Cl interstitial in amorphous In-Ga-Zn-O (In:Ga:Zn = 2:3:1) (Fermi level at the conduction band edge, relative to ½Cl2) was studied in HSE06 (relaxed in HSE06) (remark: a learned potential made the glass; not checked against measurements), where its std. dev. of formation energy over sites, q = -1 equals 0.65 eV.
Within HISS, an H-occupied O vacancy in amorphous In-Ta oxide with In:Ta = 5:1 (Fermi energy set to the CBM, with respect to ½O2 and ½H2) (remark: a learned potential made the glass; not checked against measurements; single trapped electrons weren't searched, and may be lower in hybrids; at some sites another trap is over 1 eV lower) is found to have a std. dev. of formation energy over sites, q = -1 of 0.68 eV.
interstitial O in amorphous InGaZnO4 of low density (4.75 g/cm³) (Fermi level at the conduction band minimum, against ½O2) was studied in HSE06 (relaxed in HSE06) (remark: a learned potential made the glass; not checked against measurements, and a related check on crystals missed), where its std. dev. of formation energy over sites, q = -1 equals 0.27 eV and its std. dev. of formation energy over sites, q = -2 equals 0.36 eV.
Within DFT (r2SCAN), the Cl-for-O substitution in amorphous Ga-Zn oxide with 2 Ga to every 1 Zn (Fermi energy set to the CBM, with respect to ½Cl2 and ½O2) (remark: a learned potential made the glass; not checked against measurements; some of its traps are shallow in r2SCAN, and may ionise in a larger cell) is found to have a std. dev. of formation energy over sites, q = -1 of 0.46 eV.